First-principles data

At the SevenNet-0+D3(BJ) (machine-learned potential) level, HfSnS3Se (space group Pm) shows a bulk modulus of 36 GPa. At the rMS-RPBEl level, Fe14CoNi (space group I4/mmm) (+2% biaxial strain in the (001) plane) shows a computed band gap of 0.0 eV. According to DFT-HSE06, Sn4Pb2STe5 (space group P3m1) (+3% uniaxial strain along [11-20]) has a computed smallest direct gap of 0.565 eV. At the TASK level, MgCd₄S₄Te (space group #119) (remark: doubtful) shows a hole mass (harmonic mean over directions) of 0.604 m_e. According to DFT-HSE06, the lanthanum nickel germanide La₃Ni₂Ge₂ (space group #71) has a density of states within about 0.2 eV of the Fermi level of 0.506 states/eV per atom. According to PBEsol+SOC, the chromium iron gallium nitride Cr₂FeGaN (space group #123) (+2.4% equibiaxial strain in (001)) has a density of states within about 0.2 eV of the Fermi level of 0.875 states/eV per atom, a largest spin moment on one atom of 1.371 μB and a largest orbital moment on one atom, in size of 0.061 μB. At the DFT-HSE06 level, NbCrN (space group P4/nmm) (-0.8% biaxial strain in the (100) plane) shows a density of states within about 0.2 eV of the Fermi level of 0.270 states/eV per atom. At the GLLB-SC level, orthorhombic CHN (remark: doubtful) shows a hole mass (harmonic mean over directions) of 3.370 m_e.